Calculated properties

Q: What does PET-MAD-S 1.6 (machine-learned potential) give for a Br atom occupying a Se lattice site (Br_Se) in NbSn3S6Se2 in P-3m1, #164 (1 in 6) (remark: doubtful: it includes the strain energy of another functional's geometry)?
A: The substitution energy is -0.54 eV.

Q: What does LDA give for a (110)-oriented SiSe2 surface in I-42d, #122 (10.6 Å film)?
A: The electron affinity is 4.47 eV.

Task: estimate the PET-OMat-S (machine-learned potential) result for Ni3Cu2Al5 in P4/mmm, #123.
Answer: shear modulus (Hill average) 60.00 GPa, Young's modulus (Hill average) 157.6 GPa, elastic constant C11 177.8 GPa, elastic constant C12 125.4 GPa, elastic constant C13 122.2 GPa and elastic constant C33 170.7 GPa

Task: estimate the PBEsol result for a neutral H interstitial in W3Mo2 in I4/mmm (25-atom cell, W-rich).
Answer: formation energy 0.55 eV